With PBEsol, we obtain for a substitutional lithium impurity at the magnesium site in Mg2 Rh1 Sr1 (space group Cmcm, #63) (1-in-16 replacement) a substitution energy of 0.41 eV.